{"compound": "alpha-LiAlSi2O6", "system": "N substituting for O (N_{O}), Wyckoff position 8f (0.11, 0.42, 0.14)", "method": "DFT-HSE06", "acceptor ionization energy (0/-) [eV]": 2.70, "(0/-) charge transition level below the CBM [eV]": 4.84}
{"compound": "wurtzite aluminum nitride", "system": "Cd substituting for Al (Cd_{Al})", "method": "PBE0", "(+/0) charge transition level above the VBM [eV]": 0.72, "acceptor ionization energy (0/-) [eV]": 1.36}